Simulation summary

crystal  system  functional  remark  solute segregation energy, referenced to a substitutional site in bulk TiSi<sub>2</sub> (negative values favour segregation) [eV]
P substituting for Ti at the (113) twin boundary in C54 TiSi2  substituting for Ti 0.5 Å from the boundary plane, one solute atom per 0.72 nm², with a the shortest axis and c the longest  DFT-r2SCAN  not checked against measurements; the solute relaxes over 1 Å off that site  -1.89